Simulation summary

| formula | symmetry | case | method | remark | result |
|---|---|---|---|---|---|
| quartz (SiO₂) | P3₂21 | nearest-neighbor V(O)–C(Si) pair, charge +2, atom: C with 3 O at 1.27 to 1.29 Å, part of the defect | r²SCAN ΔSCF | such values missed their lab check; an unsure alignment | initial-state part of the C 1s shift (relative to C on Si's site at charge 0) 1.77 eV |
| Ir(111), with a quarter layer of O in fcc hollows (2×2) | - | Cl atom (bonded to Al, and to Ir of the surface) of intact adsorbed AlMe2Cl, coverage 0.98 per nm² | RPBE ΔSCF on r²SCAN+rVV10 geometries | not checked against measurements; at best metastable, as a reacted form is lower | core-level Cl 2p3/2 binding-energy shift (relative to Cl bonded to Al in gaseous AlMe2Cl, after adding the adsorbate-free surface's work function) -1.56 eV |
| bare Mo(110) | - | MoOCl4 adsorbed on a full inhibitor layer of acetylacetone (enol) (bound by Hacac → C5H7O2* + ½ H2; 3.3 per nm²), 1.54 nm² cell, gas at 10 Pa | transition-state theory on rev-vdW-DF2//r²SCAN+rVV10 | not checked against measurements; each molecule is taken to wait as the bound ion; the adsorbed precursor is ionized, so this holds only at about one per cell; with estimated vibrations | log10 of the equilibrium fractional coverage by the intact molecule, ignoring reactions (400 °C) -1.0 |
| reaction Rh(EtCp)* → Rh* + (EtCp)* on Rh(211) | - | - | harmonic transition-state theory on optB88-vdW//rev-vdW-DF2 | the same calculation in rev-vdW-DF2 missed its lab check on barriers; an earlier saddle may be higher | log10 of the forward rate constant in s⁻¹ (200 °C) 7.0; log10 of the forward rate constant in s⁻¹ (300 °C) 8.0; log10 of the forward rate constant in s⁻¹ (400 °C) 8.7; log10 of the backward rate constant in s⁻¹ (300 °C, per site at unit coverages) 8.9 |
| bare W(110) against amorphous Si₃N₄ having 4.3 NH₂ and 4.3 NH sites per nm² | - | initial uptake of tetrakis(dimethylamido)molybdenum with no inhibitor, gas-phase precursor at a pressure of 10 Pa | transition-state theory on optB88-vdW//r²SCAN+rVV10 (no better than guessing on published processes) | r2SCAN+rVV10 missed its lab check on sticking probabilities; first steps on ideal surfaces, not a film's selectivity; one patch of a glass that a learned potential made; the reference surface relaxed to a lower form; the slab has a lower form; this approach missed its lab check on selectivity; uptake on W(110) may be too high | log10 of the uptake rate on W(110) over that on Si3N4 (150 °C) 3.6; log10 of the uptake rate on W(110) over that on Si3N4 (250 °C) 4.2; log10 of the uptake rate on W(110) over that on Si3N4 (350 °C) 4.6 |
| an isolated pair of neutral O and Ni atoms | - | lowest electronic state found, relative to the separate atoms | scalar-relativistic PBE0 | not checked against measurements | interaction energy (0.4 Å apart) 881.8 eV; interaction energy (0.45 Å apart) 609.3 eV; interaction energy (0.5 Å apart) 426.8 eV; interaction energy (0.6 Å apart) 220.5 eV; interaction energy (0.7 Å apart) 121.6 eV; interaction energy (0.8 Å apart) 69.72 eV |
| gas-phase reaction Si(CH3)3(OCH3) + SiF(OSiH3)3 → SiF(CH3)3 + Si(OCH3)(OSiH3)3 | - | second reactant: a molecular model of a fluoride; surface modeled: silica | PW6B95-D3(BJ)//ωB97X-D3(BJ) | not checked against measurements | reaction enthalpy at 298 K -11.7 kJ/mol |
| amorphous In-Ga-Zn-O (In:Ga:Zn = 2:3:1) | - | Ga atom (bonded to 4 O; 3.88 Å from the defect) at an O vacancy (charge 0; the missing O was bonded to 2 In and 1 Ga; nearest metals In at 2.2 Å, In at 2.3 Å, Ga at 2.9 Å, In at 3.0 Å and Zn at 3.4 Å) | HSE06 on r²SCAN geometries | such values missed their lab check; a learned potential made the glass; it may ionize in a larger cell | quadrupole coupling C_Q of ⁷¹Ga -7.6 MHz |
| interstitial O in amorphous InGaZnO4 of low density (5.53 g/cm³) | - | at a site where it rests at charge 0 as a peroxide ion, with O bonded to Ga at 1.87 Å, Zn at 1.95 Å, and O bonded to Zn at 1.96 Å, Zn at 2.19 Å, Fermi level at the conduction band minimum, against ½O2 | HSE06 (relaxed in HSE06) | a learned potential made the glass; not checked against measurements, and a related check on crystals missed; one site in one model; includes a lasting rearrangement of the glass; the glass itself moved as HSE06 relaxed it | formation energy (charge 0) 1.14 eV |
| Cl loss from Ta(NH₂)Cl₄* to give Ta(NH₂)Cl₃* and Cl* on the N-terminated (10-11) facet of epsilon-TaN | - | - | optB88-vdW//rev-vdW-DF2 | this method puts whole depositions too far uphill; a bond is so stretched that an adsorbate may be little more than its pieces | reaction energy (each species adsorbed separately) -1.33 eV |
| diamond cubic Si | Fd-3m | In on Si's site, charge 0, spin 1/2, about Cs symmetry, nucleus: Si with 3 Si at 2.33 to 2.35 Å and 1 In at 2.53 Å, 4.13 Å from the atom with the most spin, mean of 2 alike | r²SCAN on HSE06 geometries | the cell is far too small for this state | net spin on the atom (in its Voronoi cell) 0.021 electrons |
| 4H-SiC | P6₃mc | pair made of a vanadium-for-Si substitution and a Si-on-C antisite, 4H polytype, charge +2, Cs symmetry, local vibrational mode: the 2nd highest of 5, mostly of atoms other than the defect's Si, in a phonon gap | r²SCAN | its lab check passed, but had no case like this | isotope shift of the harmonic wavenumber (³⁰Si in place of ²⁸Si at the defect's Si) -0.8 cm-1 |